DFT results

compound; symmetry; case; theory; remark; result
α-quartz silicon(IV) oxide; -; Ge_Si–Ge_Si pair; r2SCAN; -; metastable acceptor level (0/-) above E_v 6.00 eV
4H-carborundum; P6_3mc; O_i–O_i pair; r2SCAN; O_i–O_i(+2) can rearrange into a lower defect; E_b for (O_i–O_i) (q = +2) from O_i (q = +1) + O_i (q = +1) (isolated defects minus complex) 1.25 eV
(100)-oriented G-phase Al12Mn surface; -; top layer 4 Al, then MnAl4; r2SCAN; -; direction-averaged surface stress (tensile positive) 0.8 N/m
C4H8Li2O8; P-1; point defect v_O, Wyckoff position 2i (0.47, 0.02, 0.72), chemical potentials set by the decomposition products; r2SCAN+rVV10 with HSE06 band edges; further charges may be stable; ΔH_f (E_F = E_VBM + E_g/2) 0.30 eV
(0001)-oriented triniobium octachloride surface; P-3m1; top layer Cl, then 3 Cl, from the bulk band edges; HSE06; -; E_vac − E_VBM 5.20 eV
α-zirconium; P6_3/mmc; Ge in dilute solid solution; r2SCAN; it replaces Zr; "dissolution energy from the elemental solute -1.11 eV; dissolution energy at saturation 1.31 eV; solute misfit volume -12.4 Å³ per solute atom; strongest solute–vacancy binding energy among neighboring sites 0.21 eV"
(10-14)-oriented B12BeC2 surface; R-3m; top layer Be, then 3 B, from the bulk band edges; r2SCAN; -; E_vac − E_VBM 5.36 eV
Hf7TiO16; P1; Ti vacancy; r2SCAN with HSE06 band edges; -; "ZPL (e⁻ capture at q = -3) 2.84 eV; E_rel (e⁻ capture at q = -3) 1.50 eV; average phonon energy for electron capture in charge state -3 54 meV; HR factor S, lower limit (e⁻ capture, charge state -3) 27.7; configuration-coordinate crossing-point barrier for electron capture by the -3 charge state 0.30 eV; peak emission energy E_em for electron capture at charge -3 (if radiative) 1.34 eV"
Li2HfO3; C2/c; interstitial H, in the growth that favours it most; r2SCAN with HSE06 band edges; -; "E_form at the VBM (q = +1) -2.08 eV; E_form at the VBM (q = -1) 6.92 eV"
Mo0.25Cr0.75P4; C2/c; random-alloy phase; r2SCAN; -; "average sphere-integrated spin moment magnitude per Cr atom 1.34 Bohr magnetons; average sphere-integrated spin moment magnitude per Mo atom 0.21 Bohr magnetons"
Cd4Te3Se; Pmm2; Nd on Cd's site, site 1b at 0 0.5 0.04, in the growth that favours it most; r2SCAN+rVV10 with HSE06 band edges; -; ΔH_f (E_F = E_VBM + E_g/2) 1.08 eV
SrSc2S4; Pnma; Sm on Sr's site; HSE06; 4f levels left out; "donor level (+/0) above E_v 2.30 eV; donor level (+/0) below E_c 0.03 eV"